AgMgAuSn [#216], at 3 GPa; SevenNet-0 (machine-learned potential); mean atomic volume 19.2 Å³ per atom